Titanium at an interstitial site (Ti_i) in zinc-blende AlP (No. 216) was studied in DD-RSH-CAM (remark: a lower state may be missing; less sure for a partly filled d or f shell; this method missed its lab check), where its transition level above valence band (+2/+1) equals 1.13 eV and its transition level below conduction band (+2/+1) equals 1.35 eV.

Within HSE06 on r2SCAN geometries, an H atom (neighbours Zn at 1.69 Å (which has 3 O), Zn at 1.70 Å (4 O); nearest O at 2.44 and 2.62 Å) at interstitial H (charge 0; as H on metal; nearest metals Zn at 1.7 Å, Zn at 1.7 Å, Ga at 2.9 Å, Zn at 3.0 Å and Zn at 3.1 Å) in amorphous gallium zinc oxide with an atomic Ga:Zn ratio of 1:5 (remark: a learned potential made the glass; the structure isn't a minimum in HSE06; this form is never the stable one in HSE06) is found to have an isotropic ¹H hyperfine coupling of 514 MHz, a principal ¹H hyperfine value (smallest in size) of 513 MHz, a principal ¹H hyperfine value (middle in size) of 513 MHz and a principal ¹H hyperfine value (largest in size) of 517 MHz.

polar orthorhombic (Pca21) ZrO2 with Ca on 3.12% of the cation sites and compensating vacancies on 1.56% of the O sites ((111) film at -2% biaxial strain, one quasi-random Zr31CaO63 cell, uniform polarization reversal through the tetragonal structure) was studied in r2SCAN+rVV10, where its volume per cation site (at the transition state) equals 33.58 Å³ and its calculated band gap (at the transition state) equals 4.1 eV.

Within optB88-vdW//rev-vdW-DF2, the reaction MoOBr2* → MoBr2* + O* on Si-terminated Mo3Si(110) (remark: the same calculation in rev-vdW-DF2 missed its lab check) is found to have an activation barrier from the adsorbed reactant of 0.56 eV.

MoOCl4 adsorbed on m-ZrO2(-111) hydroxylated with 4.5 bridging OH nm⁻² (1.33 nm² supercell, gas pressure 10 Pa) was studied in transition-state theory on r2SCAN+rVV10 (remark: not checked against measurements; includes a rearrangement of the surface), where its log10 of the equilibrium fractional coverage by the intact molecule, ignoring reactions (250 °C) equals 0.0.

an intermediate of the gas-phase reaction HCl + Si(NH2)4 → NH3 + SiCl(NH2)3 (singlet, whose only reacting bonds are the old Si-N and the new H-N; second reactant: a molecular model of an amino group; surface modeled: silicon nitride) was studied in PBE0-D3(BJ)//ωB97X-D3(BJ) (remark: not checked against measurements), where its enthalpy at 298 K relative to the separated reactants equals -46.4 kJ/mol.

Within r2SCAN+rVV10, an N atom (in C8H26N4Zr; bonded to H, 2 C and Zr; donating an H bond to O; one of 2 alike) of reacted Zr(NMe2)4 (turned into C8H26N4Zr (with H2 from the slab, on O)) on am-SiO2 with a surface OH concentration of 4.1 per nm² (surface coverage 0.69 nm⁻²) (remark: one small patch, and a learned potential made the glass; the surface is metastable, as it has a lower form; other products may be lower) is found to have a bond length N-H of 1.02 Å, a shortest bond length N-C of 1.47 Å, a longest bond length N-C of 1.48 Å, a bond length N-Zr of 2.41 Å, a hydrogen-bond length from H to its acceptor (donated to O) of 1.96 Å and a height above the adsorbate-free surface's top heavy atom of -0.2 Å.

A Ru atom (bonded to 6 C, and to 3 W of the surface) of intact adsorbed Ru(EtCp)2 on clean W(110) (surface coverage 0.88 nm⁻²) was studied in r2SCAN ΔSCF on r2SCAN+rVV10 geometries (remark: not checked against measurements; partly dissociated, with a bond stretched by over 18%; less sure for a transition metal in a compound), where its core-level Ru 3d5/2 binding-energy shift (relative to Ru bonded to 10 C in gaseous Ru(EtCp)2, after adding the adsorbate-free surface's work function) equals -0.80 eV, its initial-state part of the Ru 3d5/2 shift (relative to Ru bonded to 10 C in gaseous Ru(EtCp)2, after adding the adsorbate-free surface's work function) equals 2.12 eV and its final-state (screening) part of the Ru 3d5/2 shift (relative to Ru bonded to 10 C in gaseous Ru(EtCp)2, after adding the adsorbate-free surface's work function) equals -2.92 eV.